First-principles data

Task: estimate the r2SCAN result for the (131) surface of CaCuSn3 (space group Cmmm) (ending in CuSn3 over 2 Ca).
Answer: outward displacement of the outermost Cu atoms relative to the slab centre -0.53 Å

Q: What does r2SCAN give for the (001) surface plane of Hf$_{3}$SnO$_{8}$ (hafnium tin oxide) (space group P2) (outermost layer 2 O, subsurface HfSn, from the bulk band edges)?
A: The ionization potential is 7.62 eV.

Task: estimate the DD-RSH-CAM result for a Li-for-Be substitution in ordered BeSn$_{0.5}$Si$_{0.5}$As$_{2}$ (space group I$\bar{4}$) (multiplicity 2, Wyckoff letter c, fractional position 0, 0.5, 0.25).
Answer: (0/-) thermodynamic transition level above the valence band edge 0.03 eV and (0/-) thermodynamic transition level below the conduction band edge 1.31 eV

Q: What does HSE06 give for the (100) surface plane of matlockite-type BaClF (space group P4/nmm) (outermost layer BaClF, subsurface BaClF, from the bulk band edges)?
A: The E$_{vac}$ − E$_{CBM}$ is 0.21 eV.